formula; symmetry; system; functional; remark; result
FeGaIn; Pmmm; -; MACE-MPA-0 (machine-learned potential); -; volume 17.5 Å³/atom
yttrium iron copper oxide YFe4Cu3O12; Im-3; up-up-down-down spin configuration; AM05; -; net magnetic moment 0.00 μB/atom
intermetallic Ru3RhCo6; P3m1; +1.5% [1-100] uniaxial strain; HSE; doubtful; net magnetic moment 1.50 μB/atom
rubidium ruthenium fluoride RbRuF6; R-3m; -; GGA-PBEsol; -; bulk modulus 17 GPa
C6H16I2N2Pd; C2/c; at 1 GPa; HSE; -; calculated band gap 2.64 eV
In2Sc2P3F3; C2; uniaxial strain ∥ [010]: +3%, transverse dimensions constant; r²SCAN; -; mean electron effective mass 0.31 m_e
Al7N2P2As3; Cm; in the unit cell of Ga7N2P2As3; r2SCAN+rVV10; doubtful; mean electron effective mass 0.41 m_e
C4H4N8O2; P21/c; +2.4% uniaxial strain along [001]; r²SCAN; -; hole mass (harmonic mean over directions) 4.138 m_e
intermetallic ZrCr4Co; P4/mmm; -; r2SCAN+rVV10; doubtful: the run may have ended in a false, metastable or unconverged electronic or spin state; volume 14.4 Å³/atom
Fe5Co2; C2/m; -; GGA-PBEsol; -; formation energy 0.00 eV/atom
strontium lanthanum zinc silicide SrLaZn2Si2; P-3m1; +2.25% biaxial strain parallel to (0001); WC; -; volume 23.1 Å³/atom
VTl2I5Br; I4mm; -; DFT-LDA; doubtful: it includes the strain energy of another functional's geometry; formation energy -0.93 eV/atom